Formula & Case & Theory & Remark & ΔE with respect to 0.5 CaO (rock salt) + 0.5 SrO (rock salt) [meV per formula unit] \\
\hline
B1 CaO with 8 substitutional Sr on the Ca sublattice per 16-formula-unit supercell & single SQS, relaxed to zero stress & HSE06 on r2SCAN+rVV10 geometries & not checked against measurements & 68.0 \\